Computed values

We ran DFT-LDA on MgSc3B8 (P6/mmm) (remark: doubtful: it includes the strain energy of another functional's geometry) and found that its ΔE_mix vs. P6/mmm MgB2 and P6/mmm ScB2 is 4.872 meV atom⁻¹.